DFT results

Nb$_{4}$SiC$_{2}$P (P$\bar{6}$m2), $\mathrm{Ge_{Si}}$ defect, 1 in 4
functional: DFT-r2SCAN
DOS within ~0.4 eV of E$_{F}$: 0.319 states/eV per atom

YIr$_{3}$B$_{2}$ (P6/mmm)
functional: WC
DOS within ~0.4 eV of E$_{F}$: 0.360 states/eV per atom

Au$_{5}$Cu$_{7}$ (C2/m), $\mathrm{V_{Cu}}^{0}$ defect (site 1 of 4), 36-atom cell
functional: DFT-HSE06
DOS within ~0.4 eV of E$_{F}$: 0.225 states/eV per atom

Ti$_{3}$Nb$_{3}$Ge$_{4}$ (Amm2)
functional: EV93
DOS within ~0.4 eV of E$_{F}$: 0.442 states/eV per atom